r2SCAN+rVV10 run on InSe2Zr in #164 finished: EFG tensor eigenvalue V_zz for In = 3.84 ×10²¹ V/m², In quadrupolar asymmetry parameter η_Q = 0.00, In NQCC (absolute value) = 71.6 MHz, highest nuclear quadrupole resonance frequency of indium = 11.9 MHz, EFG tensor eigenvalue V_zz for Zr = -2.49 ×10²¹ V/m², Zr quadrupolar asymmetry parameter η_Q = 0.00
r2SCAN+rVV10 run on Al(NO3)(SeO4)·7H2O in #2 finished: EFG tensor eigenvalue V_zz for N = -0.42 ×10²¹ V/m², N quadrupolar asymmetry parameter η_Q = 0.26, N NQCC (absolute value) = 0.207 MHz, highest nuclear quadrupole resonance frequency of nitrogen = 0.168 MHz, EFG tensor eigenvalue V_zz for Al = 0.37 ×10²¹ V/m², Al quadrupolar asymmetry parameter η_Q = 0.78
DFT (r2SCAN) run on B6Nb3Ni20 in #225 finished: EFG tensor eigenvalue V_zz for B = 0.25 ×10²¹ V/m², B quadrupolar asymmetry parameter η_Q = 0.00, B NQCC (absolute value) = 0.242 MHz, highest nuclear quadrupole resonance frequency of boron = 0.121 MHz
DFT (r2SCAN) run on K3Mg2O6Sb in #12 finished: EFG tensor eigenvalue V_zz for Mg = 1.04 ×10²¹ V/m², Mg quadrupolar asymmetry parameter η_Q = 0.14, Mg NQCC (absolute value) = 5.00 MHz, highest nuclear quadrupole resonance frequency of magnesium = 1.49 MHz, EFG tensor eigenvalue V_zz for Sb = 3.71 ×10²¹ V/m², Sb quadrupolar asymmetry parameter η_Q = 0.05
r2SCAN+U run on FeGe2LiO6 in #15 finished: EFG tensor eigenvalue V_zz for Li = -0.124 ×10²¹ V/m², Li quadrupolar asymmetry parameter η_Q = 0.29, Li NQCC (absolute value) = 0.120 MHz, highest nuclear quadrupole resonance frequency of lithium = 0.061 MHz, EFG tensor eigenvalue V_zz for Fe = 0.91 ×10²¹ V/m², Fe quadrupolar asymmetry parameter η_Q = 0.17
r2SCAN+U run on F7PuRb2 in #15 finished: EFG tensor eigenvalue V_zz for Rb = 2.04 ×10²¹ V/m², Rb quadrupolar asymmetry parameter η_Q = 0.73, Rb NQCC (absolute value) = 6.59 MHz, highest nuclear quadrupole resonance frequency of rubidium = 3.58 MHz
DFT (r2SCAN) run on Cs2F4O2U in #12 finished: EFG tensor eigenvalue V_zz for Cs = -2.67 ×10²¹ V/m², Cs quadrupolar asymmetry parameter η_Q = 0.59, Cs NQCC (absolute value) = 0.222 MHz, highest nuclear quadrupole resonance frequency of cesium = 0.046 MHz, EFG tensor eigenvalue V_zz for U = 83.6 ×10²¹ V/m², U quadrupolar asymmetry parameter η_Q = 0.50
DFT (r2SCAN) run on Al6N30O2Si18Y in #1 finished: EFG tensor eigenvalue V_zz for Y = -8.78 ×10²¹ V/m², Y quadrupolar asymmetry parameter η_Q = 0.63
r2SCAN+rVV10 run on C4H11BBrF4N in #11 finished: EFG tensor eigenvalue V_zz for B = 0.162 ×10²¹ V/m², B quadrupolar asymmetry parameter η_Q = 0.49, B NQCC (absolute value) = 0.159 MHz, highest nuclear quadrupole resonance frequency of boron = 0.083 MHz, EFG tensor eigenvalue V_zz for N = 0.86 ×10²¹ V/m², N quadrupolar asymmetry parameter η_Q = 0.55
DFT (r2SCAN) run on SrO in P63/mmc finished: EFG tensor eigenvalue V_zz for Sr = -6.53 ×10²¹ V/m², Sr quadrupolar asymmetry parameter η_Q = 0.00, Sr NQCC (absolute value) = 48.2 MHz, highest nuclear quadrupole resonance frequency of strontium = 8.03 MHz, EFG tensor eigenvalue V_zz for O = -1.13 ×10²¹ V/m², O quadrupolar asymmetry parameter η_Q = 0.00
DFT (r2SCAN) run on CaScSe4Y2 in #10 finished: EFG tensor eigenvalue V_zz for Ca = -0.14 ×10²¹ V/m², Ca quadrupolar asymmetry parameter η_Q = 0.18, Ca NQCC (absolute value) = 0.141 MHz, highest nuclear quadrupole resonance frequency of calcium = 0.030 MHz, EFG tensor eigenvalue V_zz for Sc = 0.18 ×10²¹ V/m², Sc quadrupolar asymmetry parameter η_Q = 0.88
DFT (r2SCAN) run on MgNi4Ti3 in #166 finished: EFG tensor eigenvalue V_zz for Mg = 0.06 ×10²¹ V/m², Mg quadrupolar asymmetry parameter η_Q = 0.00, Mg NQCC (absolute value) = 0.302 MHz, highest nuclear quadrupole resonance frequency of magnesium = 0.091 MHz
r2SCAN+rVV10 run on AsP2Sr3 in #189 finished: EFG tensor eigenvalue V_zz for As = 29.3 ×10²¹ V/m², As quadrupolar asymmetry parameter η_Q = 0.00, As NQCC (absolute value) = 221 MHz, highest nuclear quadrupole resonance frequency of arsenic = 110 MHz, EFG tensor eigenvalue V_zz for P = 12.6 ×10²¹ V/m², P quadrupolar asymmetry parameter η_Q = 0.00
DFT (r2SCAN) run on Ca3Ge7Ru2 in #65 finished: EFG tensor eigenvalue V_zz for Ru = -4.13 ×10²¹ V/m², Ru quadrupolar asymmetry parameter η_Q = 0.27, Ru NQCC (absolute value) = 46.0 MHz, highest nuclear quadrupole resonance frequency of ruthenium = 13.6 MHz
DFT (r2SCAN) run on HfMn2 in #166 finished: EFG tensor eigenvalue V_zz for Hf = -6.29 ×10²¹ V/m², Hf quadrupolar asymmetry parameter η_Q = 0.00, Hf NQCC (absolute value) = 513 MHz, highest nuclear quadrupole resonance frequency of hafnium = 110 MHz
DFT (r2SCAN) run on La2PdO4 in Cmce finished: EFG tensor eigenvalue V_zz for La = 9.16 ×10²¹ V/m², La quadrupolar asymmetry parameter η_Q = 0.24, La NQCC (absolute value) = 45.6 MHz, highest nuclear quadrupole resonance frequency of lanthanum = 9.72 MHz
DFT (r2SCAN) run on Mg2Hf4CN in P-3m1 finished: EFG tensor eigenvalue V_zz for Mg = -2.48 ×10²¹ V/m², Mg quadrupolar asymmetry parameter η_Q = 0.00, Mg NQCC (absolute value) = 11.9 MHz, highest nuclear quadrupole resonance frequency of magnesium = 3.57 MHz, EFG tensor eigenvalue V_zz for C = 0.30 ×10²¹ V/m², C quadrupolar asymmetry parameter η_Q = 0.00
DFT (r2SCAN) run on CaAg3F12 in R-3c finished: EFG tensor eigenvalue V_zz for Ag = -15.0 ×10²¹ V/m², Ag quadrupolar asymmetry parameter η_Q = 0.22, EFG tensor eigenvalue V_zz for Ca = 1.31 ×10²¹ V/m², Ca quadrupolar asymmetry parameter η_Q = 0.00, Ca NQCC (absolute value) = 1.30 MHz, highest nuclear quadrupole resonance frequency of calcium = 0.278 MHz
r2SCAN+rVV10 run on In3Te2Se2 in C2/m finished: EFG tensor eigenvalue V_zz for Te = 13.9 ×10²¹ V/m², Te quadrupolar asymmetry parameter η_Q = 0.47, EFG tensor eigenvalue V_zz for Se = -7.61 ×10²¹ V/m², Se quadrupolar asymmetry parameter η_Q = 0.67
r2SCAN+rVV10 run on Bi2NaS6U in #146 finished: EFG tensor eigenvalue V_zz for Na = 0.31 ×10²¹ V/m², Na quadrupolar asymmetry parameter η_Q = 0.00, Na NQCC (absolute value) = 0.782 MHz, highest nuclear quadrupole resonance frequency of sodium = 0.391 MHz
DFT (r2SCAN) run on La2O12W3 in #15 finished: EFG tensor eigenvalue V_zz for La = -5.48 ×10²¹ V/m², La quadrupolar asymmetry parameter η_Q = 0.17, La NQCC (absolute value) = 27.3 MHz, highest nuclear quadrupole resonance frequency of lanthanum = 5.83 MHz
DFT (r2SCAN) run on EuSeO3 in Pnma finished: EFG tensor eigenvalue V_zz for Eu = -9.24 ×10²¹ V/m², Eu quadrupolar asymmetry parameter η_Q = 0.26, Eu NQCC (absolute value) = 202 MHz, highest nuclear quadrupole resonance frequency of europium = 59.8 MHz, EFG tensor eigenvalue V_zz for Se = -33.1 ×10²¹ V/m², Se quadrupolar asymmetry parameter η_Q = 0.04
r2SCAN+rVV10 run on Bi3S2Se2 in #12 finished: EFG tensor eigenvalue V_zz for Se = -13.3 ×10²¹ V/m², Se quadrupolar asymmetry parameter η_Q = 0.28, EFG tensor eigenvalue V_zz for S = -3.73 ×10²¹ V/m², S quadrupolar asymmetry parameter η_Q = 0.18, S NQCC (absolute value) = 6.26 MHz, highest nuclear quadrupole resonance frequency of sulfur = 3.15 MHz
DFT (r2SCAN) run on Pt2ScSn2V in #31 finished: EFG tensor eigenvalue V_zz for Sc = 0.85 ×10²¹ V/m², Sc quadrupolar asymmetry parameter η_Q = 0.42, Sc NQCC (absolute value) = 4.53 MHz, highest nuclear quadrupole resonance frequency of scandium = 0.954 MHz, EFG tensor eigenvalue V_zz for V = 1.06 ×10²¹ V/m², V quadrupolar asymmetry parameter η_Q = 0.85
DFT (r2SCAN) run on Ba2Ga4PdZn3 in #115 finished: EFG tensor eigenvalue V_zz for Ba = 2.77 ×10²¹ V/m², Ba quadrupolar asymmetry parameter η_Q = 0.58, Ba NQCC (absolute value) = 15.8 MHz, highest nuclear quadrupole resonance frequency of barium = 8.33 MHz, EFG tensor eigenvalue V_zz for Pd = 10.2 ×10²¹ V/m², Pd quadrupolar asymmetry parameter η_Q = 0.00
DFT (r2SCAN) run on AlGe4La2Ni3 in #115 finished: EFG tensor eigenvalue V_zz for La = 5.39 ×10²¹ V/m², La quadrupolar asymmetry parameter η_Q = 0.48, La NQCC (absolute value) = 26.8 MHz, highest nuclear quadrupole resonance frequency of lanthanum = 5.61 MHz, EFG tensor eigenvalue V_zz for Al = -1.25 ×10²¹ V/m², Al quadrupolar asymmetry parameter η_Q = 0.00
r2SCAN+rVV10 run on FrAcMnSe3 in Cmcm finished: EFG tensor eigenvalue V_zz for Ac = 17.6 ×10²¹ V/m², Ac quadrupolar asymmetry parameter η_Q = 0.04
DFT (r2SCAN) run on CsLa(SeO4)2 in P-3 finished: EFG tensor eigenvalue V_zz for Cs = 5.31 ×10²¹ V/m², Cs quadrupolar asymmetry parameter η_Q = 0.00, Cs NQCC (absolute value) = 0.440 MHz, highest nuclear quadrupole resonance frequency of cesium = 0.094 MHz, EFG tensor eigenvalue V_zz for La = -7.88 ×10²¹ V/m², La quadrupolar asymmetry parameter η_Q = 0.00
DFT (r2SCAN) run on AuRh2Si4 in #166 finished: EFG tensor eigenvalue V_zz for Rh = -2.79 ×10²¹ V/m², Rh quadrupolar asymmetry parameter η_Q = 0.00
DFT (r2SCAN) run on AlNi4Y in #216 finished: EFG tensor eigenvalue V_zz for Y = 0.00 ×10²¹ V/m², EFG tensor eigenvalue V_zz for Ni = -3.72 ×10²¹ V/m², Ni quadrupolar asymmetry parameter η_Q = 0.00, Ni NQCC (absolute value) = 14.6 MHz, highest nuclear quadrupole resonance frequency of nickel = 7.28 MHz, EFG tensor eigenvalue V_zz for Al = 0.00 ×10²¹ V/m²
r2SCAN+rVV10 run on MoSSe in #164 finished: EFG tensor eigenvalue V_zz for Mo = -7.15 ×10²¹ V/m², Mo quadrupolar asymmetry parameter η_Q = 0.00, Mo NQCC (absolute value) = 3.81 MHz, highest nuclear quadrupole resonance frequency of molybdenum = 1.14 MHz, EFG tensor eigenvalue V_zz for Se = -10.9 ×10²¹ V/m², Se quadrupolar asymmetry parameter η_Q = 0.00
DFT (r2SCAN) run on V6Mn5Ru in Immm finished: EFG tensor eigenvalue V_zz for Ru = 0.35 ×10²¹ V/m², Ru quadrupolar asymmetry parameter η_Q = 0.84, Ru NQCC (absolute value) = 3.91 MHz, highest nuclear quadrupole resonance frequency of ruthenium = 1.06 MHz